First-principles data

C substituting for O near the a-SiO<sub>2</sub>/a-InGaZnO<sub>4</sub> interface, in the amorphous InGaZnO<sub>4</sub>, 6.4 Å away from interface 2 by HSE06 (remark: one site in one model; one charge is only metastable; includes a wider rearrangement of the stack; an unsure charge correction; its depth differs with its charge; this method missed its lab check) → defect level (+6/+5) above E<sub>V</sub> of a-InGaZnO<sub>4</sub> 4.28 eV